First-principles data

With HSE06+D3(BJ), we obtain for C2H4As4 in Cc a mean electron effective mass of 0.68 electron masses.